amorphous HfO2 surface with OH at an areal density of 6.7 nm⁻², surface Hf atom (bonded to 5 O, and to O and Cl of the adsorbate; 3.0 Å below the adsorbate-free surface's top heavy atom) beside reacted SOCl2 (split into ClO2S (with O from the slab, on Hf) and Cl (on Hf)), adsorbed at an areal density of 0.84/nm² by r²SCAN+rVV10 (remark: one small patch, and a learned potential made the glass; other products may be lower) → shortest Hf-O bond distance 2.04 Å, largest bonded Hf–O distance 2.23 Å, surface–adsorbate Hf–O bond length 2.16 Å, surface–adsorbate Hf–Cl bond length 2.81 Å